Simulation summary

r²SCAN predicts that diffusion of interstitial Cl in Au (space group Fm$\bar{3}$m) (at the highest-energy saddle point for 3D diffusion, Cl coordinated by 7 Au) has a shortest Cl-Au distance of 2.42 Å, a distance of Cl from the nearest ideal Au site of 1.75 Å and a length of Cl's hop of 1.79 Å.